{"formula": "gaseous PtBr", "case": "name: platinum monobromide", "xc": "ωB97M-V//ωB97X-D3(BJ)", "Pt 5d contribution to the orbital occupied by the extra electron at the optimized anion geometry [%]": 57, "Pt 6s contribution to the orbital occupied by the extra electron at the optimized anion geometry [%]": 39, "Br 4p contribution to the orbital occupied by the extra electron at the optimized anion geometry [%]": 4, "r_rms of the extra electron's orbital in the relaxed anion [Å]": 1.5}
{"formula": "gaseous PtH2", "case": "name: platinum dihydride", "xc": "ωB97M-V//ωB97X-D3(BJ)", "Pt 5d contribution to the orbital occupied by the extra electron at the optimized anion geometry [%]": 47, "H 1s contribution to the orbital occupied by the extra electron at the optimized anion geometry [%]": 42, "added-electron orbital character not attributable to occupied free-atom shells (geometry-optimized anion) [%]": 10, "r_rms of the extra electron's orbital in the relaxed anion [Å]": 1.8}
{"formula": "gaseous PtO(OH)", "case": "name: hydroxooxoplatinum", "xc": "ωB97M-V//ωB97X-D3(BJ)", "Pt 5d contribution to the orbital occupied by the extra electron at the optimized anion geometry [%]": 58, "O 2p contribution to the orbital occupied by the extra electron at the optimized anion geometry [%]": 41, "r_rms of the extra electron's orbital in the relaxed anion [Å]": 1.5}